DFT results

a-InGaZnO$_4$ (low density, 4.75 g/cc), In atom (bonded to 6 O; 2.61 Å from the defect) at interstitial H (charge -1; as a hydroxyl; nearest metals In at 2.6 Å, Zn at 2.7 Å, In at 2.7 Å, Ga at 3.0 Å and Ga at 3.1 Å) by r2SCAN meta-GGA (remark: such values missed their lab check, which had only other elements; a learned potential made the glass; metals trap two of the electrons, and in HSE06 such forms are almost never as stable as charge +1) → ¹¹⁵In NQCC (C_Q) 275 MHz, EFG asymmetry parameter η 0.71